DFT results

compound	symmetry	system	functional	remark	highest-frequency Γ mode without LO–TO splitting [cm⁻¹]
RbScSnBr6	P312, No. 149	-	DFT (PBEsol)	without LO-TO splitting	238
KAgO2	C2/c, No. 15	biaxial ε_∥ = +0.5%, (001) plane	DFT (PBEsol)	without LO-TO splitting	590
VFe2Ni	R-3m, No. 166	with the lattice vectors of MnFe2Ni	MACE-MPA-0 (machine-learned potential)	without LO-TO splitting	298
VFeCoSn	F-43m, No. 216	-	DFT (PBEsol)	without LO-TO splitting	240